DFT results

Calculations on MoBr₄ on Mo(110) with 14.3 preadsorbed Al atoms per nm² (1.12 nm² cell) with r²SCAN+rVV10//rev-vdW-DF2 (remark: the same calculation in rev-vdW-DF2 missed its lab check on clean surfaces; it may split as it lands) yield an adsorption energy (negative if bound) of -3.91 eV.
With rev-vdW-DF2, we obtain for HfCp2Me2 adsorbed on bare Ru(0001) (coverage 0.99 per nm², intact) (remark: the same calculation in r2SCAN+rVV10 missed its lab check; partly dissociated, with a bond stretched by over 18%) an adsorption energy (negative if bound) of -2.59 eV.